Computed values

initially bare Ru(0001), after adsorbing 5.3 O per nm² (0.76 nm² cell) was studied in r²SCAN+rVV10 (remark: this method missed its lab check on level shifts), where its work function equals 5.51 eV and its work-function difference, modified minus unmodified surface equals 0.44 eV. Within RPBE on rescaled r²SCAN geometries, a free-standing 0.75 nm diameter [100] nanowire of Mo in Im$\bar{3}$m (9 atoms per unit cell) (remark: this method missed its lab check on elements' work functions) is found to have a work function of 3.84 eV. pseudomorphic Zn/Os(0001) (3-ML overlayer) was studied in r²SCAN+rVV10, where its work function equals 4.54 eV, its min. distance, first deposited layer to substrate osmium atoms equals 2.68 Å, its Bader charge per atom in the first layer equals 0.15 e and its top-layer spin magnetic moment per atom (Hirshfeld, absolute value) equals 0.00 μB. A free-standing 0.45 nm thick (112) film of TaAs in I41md (4 atomic layers, unlike faces with the top one Ta-terminated) was studied in r²SCAN (remark: this method missed its lab check on elements' work functions; counted from a Fermi level inside its gap), where its average work function of the top and bottom surfaces equals 4.51 eV. initially bare Cu(100), after adsorbing 15.8 H per nm² (1.01 nm² cell) was studied in RPBE//r²SCAN+rVV10 (remark: a rebuilt layer, which a real surface needn't reach; r2SCAN+rVV10 missed its lab check on level shifts), where its work function equals 4.51 eV and its work-function difference, modified minus unmodified surface equals 0.17 eV. pseudomorphic Ti/Zr(0001) (3-ML overlayer) was studied in r²SCAN+rVV10 (remark: the slab's magnetism may be an artefact), where its work function equals 3.79 eV, its min. distance, first deposited layer to substrate zirconium atoms equals 2.99 Å, its top-layer spin magnetic moment per atom (Hirshfeld, absolute value) equals 2.03 μB and its E$_{d}$ − E$_{F}$ of the surface layer equals 1.34 eV. an adlayer of NiCp on Ni/Si-terminated NiSi(010) (axes b < a < c) (A = 1.16 nm²) was studied in rev-vdW-DF2 (remark: a forced packing, past saturation), where its φ (coverage 4.3 nm⁻²) equals 4.24 eV and its average Bader charge per adsorbate at a coverage of 4.3 nm⁻² equals -0.42 e. an adlayer of atomic P on Si-terminated tetragonal MoSi2(112) (1.24 nm² cell) was studied in rev-vdW-DF2 (remark: the surface itself rearranges; lies above a mixture of thinner and denser layers in rev-vdW-DF2; may be far too high, as forms that rebuild the surface were set aside), where its φ (coverage 12.1 nm⁻²) equals 4.89 eV and its average Bader charge per adsorbate at a coverage of 12.1 nm⁻² equals -0.66 e. pseudomorphic W/Nb(110) (2-ML overlayer) was studied in r²SCAN+rVV10, where its work function equals 4.77 eV, its min. distance, first deposited layer to substrate niobium atoms equals 2.79 Å, its Bader charge per atom in the first layer equals -0.19 e, its top-layer spin magnetic moment per atom (Hirshfeld, absolute value) equals 0.00 μB and its E$_{d}$ − E$_{F}$ of the surface layer equals 0.22 eV. an adlayer of CoCp on Co/Si-terminated CoSi(100) (A = 1.56 nm²) was studied in rev-vdW-DF2 (remark: the program warned about an electronic state), where its φ (coverage 1.3 nm⁻²) equals 4.22 eV, its average Bader charge per adsorbate at a coverage of 1.3 nm⁻² equals -0.23 e, its φ (coverage 4.5 nm⁻²) equals 4.32 eV and its average Bader charge per adsorbate at a coverage of 4.5 nm⁻² equals -0.27 e. Within r²SCAN+rVV10, pseudomorphic Pd on monolayer WSe2 (3 monolayers) is found to have a work function of 4.53 eV, a min. distance, first deposited layer to substrate selenium atoms of 2.50 Å, a Bader charge per atom in the first layer of -0.02 e, a top-layer spin magnetic moment per atom (Hirshfeld, absolute value) of 0.08 μB and an E$_{d}$ − E$_{F}$ of the surface layer of -1.67 eV. Within rev-vdW-DF2, adsorbed (CH$_{3}$)$_{3}$CN on the (110) surface of tungsten (A = 1.78 nm²) is found to have a φ (coverage 0.6 nm⁻²) of 4.64 eV, an average Bader charge per adsorbate at a coverage of 0.6 nm⁻² of -0.95 e, a φ (coverage 1.1 nm⁻²) of 4.30 eV, an average Bader charge per adsorbate at a coverage of 1.1 nm⁻² of -0.97 e, a φ (coverage 1.7 nm⁻²) of 4.02 eV and an average Bader charge per adsorbate at a coverage of 1.7 nm⁻² of -0.98 e. A free-standing 1.05 nm thick (110) film of RuAl in Pm$\bar{3}$m (5 atomic planes, ordered array of 7.9 Cl adatoms per nm² on the upper surface) was studied in RPBE on rescaled r²SCAN geometries (remark: this method missed its lab check on elements' work functions), where its average work function of the top and bottom surfaces equals 4.60 eV. Within rev-vdW-DF2, atomic O adlayer on Rh(111) (A = 1.01 nm²) is found to have a φ (coverage 1.0 nm⁻²) of 5.55 eV, an average Bader charge per adsorbate at a coverage of 1.0 nm⁻² of -0.74 e, a φ (coverage 4.0 nm⁻²) of 5.92 eV, an average Bader charge per adsorbate at a coverage of 4.0 nm⁻² of -0.73 e, a φ (coverage 6.0 nm⁻²) of 6.18 eV and an average Bader charge per adsorbate at a coverage of 6.0 nm⁻² of -0.72 e. an adlayer of CN on Al-terminated θ-CuAl2(001) (1.46 nm² cell) was studied in rev-vdW-DF2 (remark: the surface itself rearranges; at best metastable in rev-vdW-DF2; may be far too high, as forms that rebuild the surface were set aside), where its φ (coverage 10.9 nm⁻²) equals 6.77 eV and its φ (coverage 12.3 nm⁻²) equals 7.41 eV. the C$_{6}$H$_{6}$ adsorbate layer on the Si termination of C49-TiSi$_{2}$(021) (axis convention a < c < b) (A = 1.36 nm²) was studied in rev-vdW-DF2, where its φ (coverage 0.7 nm⁻²) equals 4.65 eV, its average Bader charge per adsorbate at a coverage of 0.7 nm⁻² equals 0.03 e, its φ (coverage 1.5 nm⁻²) equals 4.54 eV, its average Bader charge per adsorbate at a coverage of 1.5 nm⁻² equals 0.01 e, its φ (coverage 2.2 nm⁻²) equals 4.51 eV and its average Bader charge per adsorbate at a coverage of 2.2 nm⁻² equals -0.01 e. acac adlayer/Al$_{3}$Sc(111) (Al/Sc termination) (1.16 nm² cell, acac: acetylacetonate) was studied in rev-vdW-DF2 (remark: at best metastable in rev-vdW-DF2; a forced packing, past saturation), where its φ (coverage 5.2 nm⁻²) equals 2.96 eV and its average Bader charge per adsorbate at a coverage of 5.2 nm⁻² equals -1.55 e. Within rev-vdW-DF2, the C$_{6}$H$_{6}$ adsorbate layer on the Si termination of TiSi(210) (axis convention b < c < a) (A = 0.97 nm²) is found to have a φ (coverage 1.0 nm⁻²) of 4.05 eV, an average Bader charge per adsorbate at a coverage of 1.0 nm⁻² of -0.04 e, a φ (coverage 2.1 nm⁻²) of 3.75 eV, an average Bader charge per adsorbate at a coverage of 2.1 nm⁻² of -0.06 e, a φ (coverage 3.1 nm⁻²) of 3.54 eV and an average Bader charge per adsorbate at a coverage of 3.1 nm⁻² of -0.05 e. Within r²SCAN+rVV10, pseudomorphic Ag on Fe(100) (1 monolayer) is found to have a work function of 4.36 eV, a min. distance, first deposited layer to substrate iron atoms of 2.75 Å, a Bader charge per atom in the first layer of -0.21 e, a top-layer spin magnetic moment per atom (Hirshfeld, absolute value) of 0.03 μB and an E$_{d}$ − E$_{F}$ of the surface layer of -4.62 eV. Within r²SCAN+rVV10, pseudomorphic Rh/Fe(100) (1 ML film) is found to have a work function of 4.41 eV, a min. distance, first deposited layer to substrate iron atoms of 2.49 Å, a Bader charge per atom in the first layer of -0.43 e, a top-layer spin magnetic moment per atom (Hirshfeld, absolute value) of 1.17 μB and an E$_{d}$ − E$_{F}$ of the surface layer of -1.72 eV. CHC/IrSi(011), Si-terminated (axes b < a < c) (A = 1.57 nm²) was studied in rev-vdW-DF2 (remark: lies above a mixture of thinner and denser layers in rev-vdW-DF2), where its φ (coverage 8.9 nm⁻²) equals 3.74 eV and its average Bader charge per adsorbate at a coverage of 8.9 nm⁻² equals -0.57 e. Within PBEsol on rescaled r²SCAN geometries, a free-standing 0.75 nm diameter [111] nanowire of RhSi in P2$_{1}$3 (28 atoms/cell, cell formula Rh$_{14}$Si$_{14}$) (remark: this method missed its lab check on elements' work functions; partly reconstructed from the ideal cut; counted from a Fermi level inside its gap) is found to have a work function of 4.70 eV. Within RPBE on rescaled r²SCAN geometries, a free-standing 1.06 nm thick (110) film of IrAl in Pm$\bar{3}$m (5 atomic planes, ordered array of 7.9 Cl adatoms per nm² on the upper surface) (remark: this method missed its lab check on elements' work functions) is found to have an average work function of the top and bottom surfaces of 5.00 eV. Within r²SCAN+rVV10, a full inhibitor layer of butanethiol (bound by BuSH → C4H9S* + ½ H2) on clean cobalt (0001) surface (6.1 molecules per nm² in a 1.47 nm² surface cell) is found to have a work function of 3.05 eV.